Simulation summary

| compound | symmetry | system | functional | result |
|---|---|---|---|---|
| BaSrHfNbO$_{6}$ | F$\bar{4}$3m | - | DFT-r2SCAN | density of states within about 0.2 eV of the Fermi level 0.231 states/eV per atom |
| hexagonal ZrO | P-62m | +1.8% shear strain between [0001] and [1-100] | DFT-r2SCAN | calculated band gap 0.0 eV |
| Li2AgBiBr6 | R3 | +2% biaxial strain in the (0001) plane | MACE-MPA-0 (machine-learned potential) | energy relative to the unstrained cell 2.727 meV/atom; mean in-plane stress, positive in tension 0.742 GPa |
| Nb$_{2}$TaMo | Pmmm | on the lattice of Nb2WMo | PET-OMAD-S (machine-learned potential) | lowest optical phonon at the zone centre (negative if imaginary) 133.7 cm⁻¹ |